Simulation summary

| crystal | system | functional | remark | result |
|---|---|---|---|---|
| a-Si$_3$N$_4$ with 4.3 NH$_2$/nm² and 4.3 NH/nm² | reaction N-H* + MoCl5 → N-MoCl4* + HCl at a full inhibitor layer of benzotriazole (bound by benzotriazole + NH2* → C6H4N3* + NH3; 3.4 per nm²), A = 1.16 nm², P = 10 Pa | transition-state theory on r2SCAN+rVV10 | not checked against measurements; a higher saddle may lie on the way; an unconfirmed saddle; its edge-sharing tetrahedra may be unusually reactive; one patch of a glass that a learned potential made; the slab has a lower form; with estimated vibrations | log10 of the first-order pre-exponential factor for reaction of the adsorbed species in s⁻¹ at 400 °C 10.7; decadic logarithm of the rate coefficient in s⁻¹ for reaction out of the adsorbed state at 400 °C -8.4 |
| bare W(110) | reaction Mo(cht)(CO)3 → C10H7MoO3* + H* (by C-H scission; Mo(cht)(CO)3 = tricarbonyl(cycloheptatriene)molybdenum) at a full inhibitor layer of trimethoxy(propyl)silane (bound by Si(nPr)(OMe)3 → SiC5H13O2* + CH2O* + ½ H2; 2.0 per nm²), 1.48 nm² cell, gas at 10 Pa | transition-state theory on r2SCAN+rVV10 | not checked against measurements; an unconfirmed saddle; the inhibitors move aside, over an unknown barrier; with estimated vibrations | log10 of the first-order pre-exponential factor for reaction of the adsorbed species in s⁻¹ at 250 °C 9.4; decadic logarithm of the rate coefficient in s⁻¹ for reaction out of the adsorbed state at 250 °C -8.9 |
| model SiOCH: methylated a-SiO$_2$, 2.8 Si-CH$_3$ nm⁻², 1.4 OH nm⁻² | reaction O-H* + Ru(chd)(CO)3 → O-Ru(CO)3(chd·H)* (Ru(chd)(CO)3 = tricarbonyl(1,3-cyclohexadiene)ruthenium) at a full inhibitor layer of butylphosphonic acid (bound by BuPO3H2 + OH* → PC4H10O3* + H2O; 0.7 per nm²), A = 1.45 nm², P = 10 Pa | transition-state theory on r2SCAN+rVV10 | not checked against measurements; a higher saddle may lie on the way; an unconfirmed saddle; one patch of a glass that a learned potential made; the slab may have a lower form; with estimated vibrations | log10 of the first-order pre-exponential factor for reaction of the adsorbed species in s⁻¹ at 250 °C 11.5; decadic logarithm of the rate coefficient in s⁻¹ for reaction out of the adsorbed state at 250 °C -18.7 |
| clean ruthenium (0001) surface | reaction SiH3(NiPr2) → SiH3* + NiPr2* (SiH3(NiPr2) = (diisopropylamino)silane) at a full inhibitor layer of butanethiol (bound by BuSH → C4H9S* + ½ H2; 5.7 per nm²), less one molecule per cell,, A = 1.57 nm², P = 10 Pa | transition-state theory on r2SCAN+rVV10 | not checked against measurements; from a constrained structure, not a true saddle; the inhibitors move aside, over an unknown barrier; with estimated vibrations | log10 of the first-order pre-exponential factor for reaction of the adsorbed species in s⁻¹ at 250 °C 12.7; decadic logarithm of the rate coefficient in s⁻¹ for reaction out of the adsorbed state at 250 °C -9.1 |